First-principles data

compound	symmetry	system	method	remark	result
ErCoIn₅	P4/mmm, no. 123	manganese incorporated on the cobalt sublattice (Mn_Co), substituted fraction x = 1/4	r²SCAN	doubtful	density of states within about 0.4 eV of the Fermi energy 0.684 states/eV per atom; spin polarization ratio near the Fermi energy -44.04 %; M_tot per cell 13.23 Bohr magnetons; largest local spin magnetic moment μ_spin 3.326 Bohr magnetons
Zr₃NbTe₈	R3̄m, no. 166	tantalum incorporated on the niobium sublattice (Ta_Nb), substituted fraction x = 1/4	r2SCAN+D3(BJ)	-	density of states within about 0.4 eV of the Fermi energy 0.411 states/eV per atom
Sc2Pt4AlSi3	P-4m2	neutral Sc interstitial, 40-atom cell	GGA-PBEsol	-	density of states within about 0.4 eV of the Fermi energy 0.508 states/eV per atom
Hf₇ZrN₆	Pm, no. 6	neutral oxygen interstitial defect (Oᵢ), supercell of 28 atoms	HSE	-	density of states within about 0.4 eV of the Fermi energy 0.251 states/eV per atom
Mo3VS6Se2	P-6m2	Ta substituting for Mo (site 2 of 2), 1 in 9	rVV10	doubtful: the moment doesn't fit the electron count, so bands are partly filled on this k-mesh	density of states within about 0.4 eV of the Fermi energy 0.228 states/eV per atom; spin polarization ratio near the Fermi energy -2.60 %; M_tot per cell 2.857 Bohr magnetons; largest local spin magnetic moment μ_spin 0.892 Bohr magnetons
Ta3NbP4	Imm2	neutral Nb vacancy, 32-atom cell	r2SCAN+SOC	-	density of states within about 0.4 eV of the Fermi energy 0.327 states/eV per atom
Fe4Co3Ni	Pmmm	neutral Co vacancy (8-fold site), 32-atom cell	r²SCAN	-	density of states within about 0.4 eV of the Fermi energy 0.678 states/eV per atom; spin polarization ratio near the Fermi energy -58.97 %; M_tot per cell 71.76 Bohr magnetons; largest local spin magnetic moment μ_spin 3.165 Bohr magnetons
famatinite-type Cu₃SbSe₄	-	molybdenum incorporated on the copper sublattice (Mo_Cu) (site 1 of 2), Mo doping level: 16.7%	GGA-PBEsol	-	density of states within about 0.4 eV of the Fermi energy 0.348 states/eV per atom; spin polarization ratio near the Fermi energy 8.47 %; M_tot per cell 0.640 Bohr magnetons; largest local spin magnetic moment μ_spin 0.401 Bohr magnetons